- Ir-site Al at the [11̄0] symmetric tilt Σ3 (112) grain boundary in CsCl-type IrAl, antisite on the Ir sublattice, 1.4 Å from the boundary plane, areal density 1/0.88 nm⁻²: r2SCAN (remark: not checked against measurements) segregation energy relative to a substitutional site in bulk IrAl (negative = favorable segregation) -1.13 eV